DFT results

## tetragonal CaNiGa6 (space group P4/mmm)
BEEF-vdW results
DOS within ~0.4 eV of E_F: 0.279 states/eV per atom

## cubic Mn7CdO12 (space group Im-3), Cd_Mn^0 center (6-fold site), 40-atom host supercell
GGA-PBEsol results
DOS within ~0.4 eV of E_F: 0.291 states/eV per atom
spin polarization near E_F: 0.65 %
net spin magnetization integrated over the cell: 48.86 μB
maximum spin magnetic moment on a single atom: 3.300 μB

## rhombohedral Zr4O (space group R-3), Cl_O center (site 1 of 2), 1/6 substitution
vdW-DF2 results
DOS within ~0.4 eV of E_F: 0.823 states/eV per atom

## tetragonal Au3SnSb2 (space group I4/mmm), Bi_Sn center, 1/5 substitution
GGA-PBEsol results
DOS within ~0.4 eV of E_F: 0.421 states/eV per atom

## Pt3Al (space group P4/mbm)
r²SCAN+D3(BJ) results
DOS within ~0.4 eV of E_F: 0.507 states/eV per atom

## tetragonal La2RuPt3As4 (space group P-4m2), V_As^0 center (site 2 of 3), 30-atom host supercell
SCAN+rVV10 results
DOS within ~0.4 eV of E_F: 0.555 states/eV per atom

## rhombohedral In3Se4 (space group R-3m)
optB86b-vdW results
DOS within ~0.4 eV of E_F: 0.208 states/eV per atom

## triclinic Ba5Bi2P (space group P-1), Se_P center, 1/4 substitution
GGA-PBEsol results
DOS within ~0.4 eV of E_F: 0.674 states/eV per atom

## triclinic MgCoZn11 (space group P-1), In_Zn center (next to 1 Co, 2 Mg and 9 Zn), 1/22 substitution
r2SCAN meta-GGA results
DOS within ~0.4 eV of E_F: 0.342 states/eV per atom

## tetragonal Cs4CaF5 (space group I4/m)
SCAN+rVV10 results
DOS within ~0.4 eV of E_F: 0.149 states/eV per atom

## L10 NbIr, Al_Ir center, 1/16 substitution
GGA-PBEsol results
DOS within ~0.4 eV of E_F: 0.776 states/eV per atom

## triclinic In5GaP2Sb4 (space group P1), Sn_In center (site 3 of 5), 1/10 substitution
HSE06 hybrid DFT results
DOS within ~0.4 eV of E_F: 0.147 states/eV per atom